{"compound": "SnBiSbTe4", "space_group": "R3m", "system": "2D sheet, 1 layer", "method": "rev-vdW-DF2", "mean distance to the nearest neighbour [Å]": 3.094, "height between the outermost atoms [Å]": 11.24, "lattice constant a [Å]": 4.381}